Simulation summary

α-cristobalite SiO2(101) with a single-silanol density of 4.9 nm⁻², loss peak (mostly the O-H stretch of hydrogen-bonded OH bonded to Si; the higher in wavenumber of 2 such) in the infrared difference spectrum (after less before, reacting groups only, field normal to the surface, 20 cm-1 line width) of the step Zr-O-H* + HfCl4 → Zr-O-HfCl3* + HCl (earlier: ZrCl4 binds at O-H and loses Cl as HCl, then H2O replaces the grafted group's Cl with OH, releasing HCl (three times)), 1.6 nm² surface cell by r2SCAN+rVV10 (remark: not checked against measurements; the product may have lower forms) => IR int. loss (normalized per cell, height-matched single line) 350 km/mol
amorphous 1:3:6 indium-gallium-zinc oxide, Zn atom (bonded to 4 O; 2.81 Å from the defect) at an O vacancy holding one H (charge +1; as H on metal; the missing O was bonded to 1 Ga and 3 Zn; nearest metals Ga at 1.8 Å, Zn at 2.0 Å, Zn at 2.3 Å, Zn at 2.8 Å and Ga at 3.4 Å) by LAK on r2SCAN geometries (remark: such values missed their lab check; a learned potential made the glass) => ⁶⁷Zn NQCC (C_Q) 30.2 MHz
H-covered Ge(001)-2×1, reaction AsH3(g) + H* → AsH2* + H2(g) (exchange with a surface group; the two bonds swap partners) at a surface Sn atom next to Ge, 2.56 nm² cell by ωB97M-V//r2SCAN+rVV10 with a CCSD(T) cluster correction (remark: not checked against measurements) => reactant adsorption energy (negative if bound) -0.25 eV, energy change on going from the separated reactants to the separated products -0.64 eV, reaction energy excluding product desorption (separated reactants to adsorbed products) -0.72 eV, E_des of the gaseous product 0.08 eV
H-covered AlN(000-1), reaction CH3(g) + H* → CH4(g) (abstraction by a radical) at a surface N atom, three-quarter H coverage of the outermost atoms, 1.00 nm² cell by transition-state theory on r2SCAN+rVV10 (remark: this method missed its lab check on barriers) => log10 of the gas-surface reaction rate per available site (s⁻¹) at a reactant partial pressure of 1 Torr and 1100 °C 3.4, log10 of the gas-surface reaction rate per available site (s⁻¹) at a reactant partial pressure of 1 Torr and 1350 °C 3.7, log10 of the gas-surface reaction rate per available site (s⁻¹) at a reactant partial pressure of 1 Torr and 1600 °C 3.9